Calculations on Li2MgMnPd4 in R-3m (-1.2% biaxial strain in the (0001) plane) with PBE yield an electronic density of states near the Fermi level (within about 0.2 eV) of 0.235 states/eV per atom, a spin polarization near the Fermi level of -4.57 % and a maximum atom-resolved spin moment of 4.009 μ_B.

Calculations on Ag2Cu2Al in R3m, rhombohedral (under biaxial strain of +1.6% in the (0001) plane) with PBEsol yield an electronic density of states near the Fermi level (within about 0.2 eV) of 0.310 states/eV per atom, a strain energy Es of 4.513 meV per atom and a mean in-plane stress σ∥ (positive = tensile) of 3.171 GPa.

Calculations on LiLaGeP2 in Pmmm, orthorhombic with LDA (VWN) yield an electronic density of states near the Fermi level (within about 0.2 eV) of 0.302 states/eV per atom.

Calculations on Pt2GeSi in Pmn2_1, orthorhombic (at a pressure of 20 GPa) with PBE yield an electronic density of states near the Fermi level (within about 0.2 eV) of 0.222 states/eV per atom.